Calculated properties

r2SCAN+rVV10//rev-vdW-DF2 run on reaction TiCpCl3* → TiCl3* + (Cp)* on Al-terminated Al3Ti(110) precovered with 17.1 H per nm², surface cell area 1.4 nm² (remark: the same calculation in rev-vdW-DF2 missed its lab check on clean surfaces' barriers; the layer rearranges into a higher form than its reference, and a lower one may exist; the search may have missed a lower arrangement of the layer; the path may rise further; any barrier to entering the layer is left out; only an estimate, as no saddle converged) finished: ETS − E(gas-phase reactant) = -0.11 eV
optB88-vdW//rev-vdW-DF2 run on the reaction HCOOH* → HCO* + OH* on Ir(111) precovered with 1.9 (MeCp) per nm², 1.61 nm² cell (remark: the same calculation in rev-vdW-DF2 missed its lab check on clean surfaces' barriers; any barrier to entering the layer is left out) finished: ETS − E(gas-phase reactant) = -0.37 eV
rev-vdW-DF2 run on dissociation of adsorbed H₂O into adsorbed OH and H on N(CH₃)₂-precovered Mo(321) (3.6 N(CH₃)₂ per nm²), surface cell area 1.11 nm² (remark: this method missed its lab check on clean surfaces' barriers; any barrier to entering the layer is left out) finished: ETS − E(gas-phase reactant) = -0.22 eV
optB88-vdW//rev-vdW-DF2 run on the reaction SiH3CH3* → CH3* + SiH3* on Si-terminated tetragonal MoSi2(112) precovered with 5.6 I per nm², 1.24 nm² cell (remark: the same calculation in rev-vdW-DF2 missed its lab check on clean surfaces' barriers; the barrier may be far too high, as the path may not begin at the reactant's lowest pose; the surface itself rearranges; the layer rearranges into a higher form than its reference, and a lower one may exist; the search may have missed a lower arrangement of the layer) finished: ETS − E(gas-phase reactant) = 2.00 eV